Calculated properties

Task: estimate the r²SCAN+rVV10 result for one Cs atom on free-standing monolayer 1T-ZrS2 with one S vacancy in the upper face (at the transition state for passing through) (remark: the spin state depends on the k-mesh).
Answer: Hirshfeld moment of Cs 0.00 μB and net spin moment 1 μB